Within r2SCAN, CsS (P-62m) is found to have a mass density of 3.401 g/cm³, a nearest-neighbor distance averaged over all atoms of 2.801 angstrom, a lattice constant a of 9.361 angstrom, a c of 6.369 angstrom and an average bond length from Cs to its 6 closest atoms of 3.553 angstrom. In experiments on CsS (Immm), the density is 3.83 g/cm³.

Within r2SCAN, Ca6Sb5P (P31m) is found to have a mass density of 3.899 g/cm³, a nearest-neighbor distance averaged over all atoms of 2.986 angstrom, a lattice constant a of 8.320 angstrom, a c of 6.254 angstrom, a mean nearest-neighbour (NN) separation for phosphorus of 2.649 angstrom and a mean nearest-neighbour (NN) separation for antimony of 2.920 angstrom.

Cd2Zn4S3Se3 (Cm) was studied in r2SCAN, where its mass density equals 4.937 g/cm³, its nearest-neighbor distance averaged over all atoms equals 2.416 angstrom, its lattice constant a equals 17.67 angstrom, its unit cell dimension b equals 3.987 angstrom, its c equals 8.038 angstrom and its conventional unit cell angle β equals 103.2 °.

Within HSE06, YScTa2Ir4P4 (Pm) is found to have a mass density of 10.86 g/cm³, a nearest-neighbor distance averaged over all atoms of 2.496 angstrom, a lattice constant a of 5.947 angstrom, a unit cell dimension b of 4.207 angstrom, a c of 8.488 angstrom and a conventional unit cell angle β of 90.66 °.

Within r2SCAN, LiScZrCoCu2Al3 (Pm) is found to have a mass density of 4.816 g/cm³, a nearest-neighbor distance averaged over all atoms of 2.526 angstrom, a lattice constant a of 6.336 angstrom, a unit cell dimension b of 3.903 angstrom, a c of 6.414 angstrom and a conventional unit cell angle β of 116.9 °.

Within HSE06, Mg3ZnBi2Sb2N8 (P1) is found to have a mass density of 6.373 g/cm³, a nearest-neighbor distance averaged over all atoms of 2.044 angstrom, a lattice constant a of 5.436 angstrom, a unit cell dimension b of 5.776 angstrom, a c of 7.567 angstrom and an average bond length from Mg to its 4 closest atoms of 2.130 angstrom.

AgCuIn2Te4 (I-42m) was studied in r2SCAN, where its mass density equals 5.897 g/cm³, its nearest-neighbor distance averaged over all atoms equals 2.667 angstrom, its lattice constant a equals 6.368 angstrom, its c equals 12.66 angstrom and its average bond length from In to its 4 closest atoms equals 2.831 angstrom.

Within r2SCAN, K4Li3AgTi2S8 (P1) is found to have a mass density of 2.404 g/cm³, a nearest-neighbor distance averaged over all atoms of 2.493 angstrom, a lattice constant a of 7.246 angstrom, a unit cell dimension b of 8.117 angstrom, a c of 8.278 angstrom and an average bond length from Ag to its 3 closest atoms of 2.541 angstrom.